DFT results

Compound, System, Method, Remark, Principal ¹³C hyperfine value (smallest in size) [MHz], Principal ¹³C hyperfine value (middle in size) [MHz], Principal ¹³C hyperfine value (largest in size) [MHz], Core-polarization part of the isotropic ¹³C hyperfine coupling [MHz]
beta-SiC, "Fe_Si, 3C polytype, charge 0, spin 2, about C3v symmetry, nucleus: C with 4 Si at 1.88 to 1.89 Å, 4.76 Å from the atom with the most spin, mean of 6 alike", HSE, may be spin-contaminated, 2.04, 2.08, 3.65, -0.35
cubic diamond (C), "Cd_C, charge +1, spin 3/2, about Td symmetry, nucleus: C with 4 C at 1.49 to 1.56 Å, 1.49 Å from the atom with the most spin, mean of 12 alike", HSE, -, -4.14, -6.04, -6.95, -0.03